Simulation summary

[PBEsol] Mn grain boundary diffusion along the Σ9 (114)[1-10] symmetric tilt boundary in fcc Cu (remark: the same calculation in r2SCAN missed its lab check): vacancy-mediated migration barrier of substitutional Mn on Cu sites along [1-10], as an Mn–vacancy pair = 0.81 eV, vacancy-mediated migration barrier of substitutional Mn on Cu sites along [22-1], as an Mn–vacancy pair = 0.95 eV
[RPBE] Mn diffusion along the coincidence interface of Cu(111) with Mo(110), matched at 10:8 surface cells, rotated by 5.3°, Mo strained by 0.3% and -1.7% (remark: the same calculation in r2SCAN missed its lab check; an idealized interface): vacancy-mediated migration barrier of substitutional Mn on Cu sites along [-101], as an Mn–vacancy pair = 0.69 eV, vacancy-mediated migration barrier of substitutional Mn on Cu sites along [1-21], as an Mn–vacancy pair = 0.69 eV